{"compound": "C₈H₂₈AgBiBr₈N₄", "space_group": "P1̄", "method": "r2SCAN+rVV10", "EFG V_zz (Ag) [×10²¹ V/m²]": -12.1, "η_Q(Ag)": 0.07, "EFG V_zz (Bi) [×10²¹ V/m²]": 6.09, "η_Q(Bi)": 0.19, "Bi quadrupolar coupling constant C_Q (absolute value) [MHz]": 62.1, "highest Bi NQR frequency [MHz]": 10.3}
{"compound": "TiRu₄Al₃", "space_group": "I4/mmm", "method": "DFT-r2SCAN", "elastic constant C11 [GPa]": 387, "elastic constant C12 [GPa]": 132, "elastic constant C13 [GPa]": 150, "elastic constant C33 [GPa]": 374, "elastic constant C44 [GPa]": 115, "elastic constant C66 [GPa]": 102}
{"compound": "Cs₄LaPm₃Se₈", "space_group": "R3̄m", "method": "r2SCAN+rVV10", "heat of formation [eV/atom]": -2.05}
{"compound": "Mg₂Ag₃Zn₄", "space_group": "C2/m", "method": "DFT-r2SCAN", "4d-projected electron count per Ag site in the occupied bands": 9.9, "occupied Ag 4d band center relative to the Fermi level [eV]": -5.63, "3d-projected electron count per Zn site in the occupied bands": 10, "occupied Zn 3d band center relative to the Fermi level [eV]": -7.87}
{"compound": "Ca₂Ir₂ZnGa₃", "space_group": "Cm", "method": "DFT-r2SCAN", "elastic constant C44 [GPa]": 50.2, "elastic constant C55 [GPa]": 32.4, "elastic constant C66 [GPa]": 24.5, "elastic constant C15 [GPa]": -2.8, "elastic constant C25 [GPa]": 4.2, "elastic constant C35 [GPa]": 3.4}
{"compound": "CsCdNpSe₃", "space_group": "Cmcm", "method": "DFT-HSE06", "computed lowest direct bandgap [eV]": 1.98}
{"compound": "V₅Se₂S₆", "space_group": "C2/m", "method": "DFT-r2SCAN", "300 K effective density of valence-band states N_V [cm⁻³]": 1.1e+20, "valence-band separation E_v1 − E_v2 within the VBM spin channel [eV]": 0.18, "energy offset to the valence-band maximum of the other spin channel [eV]": 0.32}
{"compound": "LaIrCuGe2", "space_group": "I-4m2", "method": "DFT-r2SCAN", "⟨V_Bader⟩(La) [Å^3]": 21.2, "⟨V_Bader⟩(Ir) [Å^3]": 22.3, "⟨V_Bader⟩(Cu) [Å^3]": 13.6, "⟨V_Bader⟩(Ge) [Å^3]": 17.9}
{"compound": "C₁₆H₂₀N₁₀O₈Zn", "space_group": "P1̄", "method": "r2SCAN+rVV10", "elastic constant C44 [GPa]": 7.9, "elastic constant C55 [GPa]": 2.4, "elastic constant C66 [GPa]": 4.5, "elastic constant C14 [GPa]": 0.1, "elastic constant C15 [GPa]": 0.6, "elastic constant C16 [GPa]": -1.5}
{"compound": "Hf5Pd9P7", "space_group": "Amm2", "method": "DFT-r2SCAN", "bulk elastic modulus [GPa]": 160}
{"compound": "Fe₂AlSi", "space_group": "Pm3̄m", "method": "DFT-r2SCAN", "mean atomic volume [Å³/atom]": 10.8}
{"compound": "ScTiCu4Ga2", "space_group": "P4/mmm", "method": "DFT-r2SCAN", "mean imaginary dielectric constant ε₂ due to interband transitions at wavelengths of 800 to 2500 nm": 20}